Q: What does DFT (r2SCAN) give for the (112) face of HfCuGe$_2$ [No. 129] (remark: on (112), next to Cu and Hf)?
A: The energy barrier for CO$_2$ dissociation from the molecularly adsorbed state (r²SCAN) is 0.56 eV and the E$_{TS}$(CO$_2$ dissociation, r²SCAN) is -0.27 eV.

Q: What does DFT (r2SCAN) give for the (001) surface of Sc2Ni6Ge [C2/m] (remark: on (001), next to Ni and Sc)?
A: The energy barrier for CO$_2$ dissociation from the molecularly adsorbed state (r²SCAN) is 0.90 eV, the r2SCAN dissociative adsorption energy of CO$_2$ (adjacent fragments) is -1.63 eV and the E$_{TS}$(CO$_2$ dissociation, r²SCAN) is -1.21 eV.

Task: estimate the DFT (r2SCAN) result for the (112) face of LaNi$_2$As$_2$ [No. 129] (remark: on (112), next to La and Ni).
Answer: energy barrier for CO$_2$ dissociation from the molecularly adsorbed state (r²SCAN) 1.36 eV, r2SCAN dissociative adsorption energy of CO$_2$ (adjacent fragments) -0.05 eV and E$_{TS}$(CO$_2$ dissociation, r²SCAN) -0.01 eV

Task: estimate the DFT (r2SCAN) result for the (041) face of Fe$_2$CoPt$_5$ [No. 55] (remark: on (041), C next to Pt, O to Co and Fe).
Answer: energy barrier for CO$_2$ dissociation from the molecularly adsorbed state (r²SCAN) 0.34 eV